First-principles data

At the r2SCAN+rVV10 level, a lone H adatom on pristine Si(100) (asymmetric dimers, p(2×2) periodicity) shows a d_min(adatom–Si) at the lowest-energy adsorption site of 1.49 Å, an elevation above the unadsorbed surface's outermost atom at the energetically lowest site of 1.13 Å, a Bader charge at the most stable site of -0.66 e and a magnitude of the adatom's Hirshfeld magnetic moment (spin only) at the lowest-energy site of 0.00 μ_B.